fcc platinum(100)/cubic calcium sulfide (100) interface
functional: r2SCAN+rVV10 with HSE06 band edges
remark: this method failed a lab check: a barrier's change between two metals on one substrate
Schottky barrier height for electrons: 1.38 eV
Schottky barrier height for holes: 2.02 eV

film of hafnium on indium phosphide (001)
functional: r2SCAN with HSE06 band edges
remark: this method failed a lab check: a barrier's change between two contacts on one III–V crystal; this method failed a lab check: a barrier's change between two nitrides or other such compounds on Si or Ge
Schottky barrier height for electrons: 0.292 eV
Schottky barrier height for holes: 1.04 eV

Cmc21 Cs2S3(010) on Fd-3m Si(110), fit 3
functional: r2SCAN+rVV10 with HSE06 band edges
barrier height for holes going from Cs2S3 to Si: -1.14 eV
barrier height for electrons going from Si to Cs2S3: 0.161 eV

vertical molybdenum diselenide/lead iodide heterostructure of monolayers
functional: HSE06 with r2SCAN's spin-orbit shift
calculated Eg(PbI2): 2.54 eV
calculated Eg(MoSe2): 1.79 eV

vertical ZrSeS/tin diselenide heterostructure of monolayers
functional: HSE06 with r2SCAN's spin-orbit shift
calculated Eg(SnSe2): 1.45 eV
calculated Eg(ZrSeS): 1.38 eV

cubic LaCd(100) on top of tetragonal tungsten trioxide (001)
functional: r2SCAN+rVV10
remark: this method failed a lab check: work of separation
ideal work of separation: 4.11 J m-2

trirutile magnesium antimonate (001)/tetragonal Ba2OTe(001) heterointerface
functional: r2SCAN+rVV10 with HSE06 band edges
barrier height for holes going from MgSb2O6 to Ba2OTe: -1.84 eV
barrier height for electrons going from Ba2OTe to MgSb2O6: -0.986 eV

cubic germanium(100)/tetragonal lead chlorofluoride (001) heterointerface
functional: r2SCAN+rVV10 with HSE06 band edges
barrier height for holes going from Ge to PbClF: 2.90 eV
barrier height for electrons going from PbClF to Ge: -0.719 eV

hexagonal magnesium(10-11)/trigonal Sm2O2Se(01-11) interface
functional: r2SCAN+rVV10 with HSE06 band edges
remark: this method failed a lab check: a barrier's change between two metals on one substrate; 4f levels left out
Schottky barrier height for electrons: 0.672 eV
Schottky barrier height for holes: 2.30 eV

cubic lead telluride (111)/cubic indium phosphide (111)A heterointerface, lattice match 3
functional: r2SCAN+rVV10 with HSE06 band edges
barrier height for holes going from PbTe to InP: 0.177 eV
barrier height for electrons going from InP to PbTe: -0.820 eV

monolayer antimonene on VSe2
functional: r2SCAN+rVV10
work of separation without relaxation: 0.272 J m-2
vertical distance between the monolayer and the surface: 3.39 Å
WF of the contact: 5.19 eV
change in E_vac after adding the 2D layer: -0.448 eV

trigonal lanthanum oxysulfide (01-11) on top of cubic silicon(100)
functional: r2SCAN+rVV10
shortest interatomic distance across the interface: 1.70 Å
interfacial dipole energy: -2.35 eV

1T-PdTe2(0001)/cubic carbon(110) interface
functional: r2SCAN+rVV10 with HSE06 band edges
remark: this method failed a lab check: a barrier's change between two metals on one substrate
Schottky barrier height for electrons: 3.80 eV
Schottky barrier height for holes: 1.50 eV

R-3m Ca2PI(0001) on R-3m Bi2Te2Se(0001)
functional: r2SCAN+rVV10
ideal work of separation: 0.152 J m-2
shortest interatomic distance across the interface: 3.97 Å
interfacial dipole energy: -0.102 eV

β-Ga2O3/β-Al0.75In0.5Ga0.75O3 on β-Ga2O3(010)
functional: a dielectric-dependent hybrid + SOC
barrier height for electrons going from β-Ga2O3 to β-Al0.75In0.5Ga0.75O3: -0.0275 eV
calculated Eg(β-Ga2O3): 5.04 eV
calculated Eg(β-Al0.75In0.5Ga0.75O3): 4.96 eV

CsCl-type thallium chloride (110) on top of rock-salt neodymium nitride (100), lattice match 2
functional: r2SCAN+rVV10
ideal work of separation: 0.757 J m-2
shortest interatomic distance across the interface: 2.92 Å
interfacial dipole energy: 0.919 eV

cubic SrHg(100) on top of tetragonal cadmium silicon arsenide (101)
functional: r2SCAN+rVV10
remark: this method failed a lab check: work of separation
ideal work of separation: 1.39 J m-2

Fd-3m ZnGa2O4(110) on F-43m ScNiSb(110)
functional: r2SCAN+rVV10
ideal work of separation: 2.02 J m-2
shortest interatomic distance across the interface: 1.92 Å
interfacial dipole energy: 0.912 eV

Ba2CuScO4 (space group P4/mmm)
functional: r2SCAN meta-GGA
work of adhesion Wad on Pd(001) (r2SCAN): 1.11 J m-2
r²SCAN-calculated excess energy per unit area of the interface with Pd(001): 1.54 J m-2
Wad/W_coh with Pd(001) (r2SCAN): 0.32

orthorhombic AlInN2(010) [wurtzite (10-10)]/hexagonal zinc oxide (0001)B heterointerface, lattice match 4
functional: r2SCAN+rVV10 with HSE06 band edges
barrier height for holes going from AlInN2 to ZnO: -0.207 eV
barrier height for electrons going from ZnO to AlInN2: -0.214 eV

R-3m RbLuS2(0001) on P63/mmc GaS(0001)
functional: r2SCAN+rVV10
ideal work of separation: 0.186 J m-2
shortest interatomic distance across the interface: 3.44 Å
interfacial dipole energy: -1.95 eV

I-4 Cu2ZnSnS4(100) on Pm-3m SrTiO3(100)
functional: r2SCAN+rVV10 with HSE06 band edges
barrier height for holes going from Cu2ZnSnS4 to SrTiO3: 2.43 eV
barrier height for electrons going from SrTiO3 to Cu2ZnSnS4: 0.424 eV

P42/mnm Bi2MgO6(110) on F-43m ZnSe(110)
functional: r2SCAN+rVV10
ideal work of separation: 1.14 J m-2
shortest interatomic distance across the interface: 1.79 Å
interfacial dipole energy: 1.42 eV

F-43m GaAs(110) on Fm-3m CaO(100)
functional: r2SCAN+rVV10
ideal work of separation: 0.464 J m-2
shortest interatomic distance across the interface: 1.92 Å
interfacial dipole energy: 1.82 eV